La2ZnGe (Fm-3m), neutral La vacancy (V_La), calculated in a cell of 32 atoms; r²SCAN; average outward displacement of the defect's nearest neighbors 0.069 angstrom; largest atomic shift in the host crystal 0.286 angstrom
CrSb3S8 (R-3m), neutral S vacancy (V_S) (next to 3 Sb), calculated in a cell of 24 atoms; rVV10; average outward displacement of the defect's nearest neighbors -0.100 angstrom; largest atomic shift in the host crystal 0.224 angstrom
Pt6AuCu5 (Immm), neutral Pt-on-Cu antisite defect (Pt_Cu) (site 2 of 3), calculated in a cell of 36 atoms; r²SCAN; average outward displacement of the defect's nearest neighbors 0.032 angstrom; largest atomic shift in the host crystal 0.058 angstrom
Hf2FePdCu2Al2 (Pmm2), neutral Hf vacancy (V_Hf), calculated in a cell of 32 atoms; r²SCAN; average outward displacement of the defect's nearest neighbors -0.257 angstrom; largest atomic shift in the host crystal 1.071 angstrom
PdAu3Al (C2/m), neutral Pd-on-Au antisite defect (Pd_Au) (next to 1 Al, 7 Au and 4 Pd), calculated in a cell of 30 atoms; r²SCAN; average outward displacement of the defect's nearest neighbors -0.020 angstrom; largest atomic shift in the host crystal 0.066 angstrom
Pt3Cu5 (R-3m), neutral Pt-on-Cu antisite (site 2 of 3), 32-atom cell; r²SCAN; average outward displacement of the defect's nearest neighbors 0.032 angstrom; largest atomic shift in the host crystal 0.043 angstrom
Hf3Ta2S5Se5 (P3m1), neutral Ta vacancy (V_Ta) (site 1 of 2), calculated in a cell of 45 atoms; r2SCAN+D3(BJ); average outward displacement of the defect's nearest neighbors 0.190 angstrom; largest atomic shift in the host crystal 0.441 angstrom
SrMnBi2 (C2), neutral Bi vacancy (V_Bi) (8-fold site), calculated in a cell of 32 atoms; GGA-PBEsol; average outward displacement of the defect's nearest neighbors -0.020 angstrom; largest atomic shift in the host crystal 0.631 angstrom
UPtAl (P-62m), neutral Pt vacancy (V_Pt) (next to 6 Al and 3 U), calculated in a cell of 27 atoms; GGA-PBEsol; average outward displacement of the defect's nearest neighbors -0.069 angstrom; largest atomic shift in the host crystal 0.154 angstrom
Nb5GaSb2 (C2/c), neutral Sb vacancy (V_Sb), calculated in a cell of 32 atoms; r²SCAN; average outward displacement of the defect's nearest neighbors -0.095 angstrom; largest atomic shift in the host crystal 0.205 angstrom
Cd8SSeTe6 (R3m), neutral S-on-Te antisite defect (S_Te) (site 3 of 6), calculated in a cell of 48 atoms; r²SCAN; average outward displacement of the defect's nearest neighbors -0.227 angstrom; largest atomic shift in the host crystal 0.268 angstrom
ordered Si0.5Ge0.1Sn0.4 (I-4m2), neutral Si-on-Sn antisite defect (Si_Sn) (site 1 of 2), calculated in a cell of 30 atoms; r²SCAN; average outward displacement of the defect's nearest neighbors -0.179 angstrom; largest atomic shift in the host crystal 0.191 angstrom
Zr3Nb2Sn3 (P63/mcm), neutral Nb vacancy, 32-atom cell; r²SCAN; average outward displacement of the defect's nearest neighbors -0.070 angstrom; largest atomic shift in the host crystal 0.103 angstrom
TaNiGa (F-43m), neutral Ni vacancy, 24-atom cell; r²SCAN; average outward displacement of the defect's nearest neighbors -0.073 angstrom; largest atomic shift in the host crystal 0.160 angstrom
HfTa2Si2 (P4/mbm), neutral Si-on-Hf antisite defect (Si_Hf), calculated in a cell of 40 atoms; r²SCAN; average outward displacement of the defect's nearest neighbors -0.028 angstrom; largest atomic shift in the host crystal 0.029 angstrom
TiGe3O8 (P2/m), neutral Ge vacancy (site 2 of 2), 48-atom cell; HSE06; average outward displacement of the defect's nearest neighbors 0.096 angstrom; largest atomic shift in the host crystal 0.125 angstrom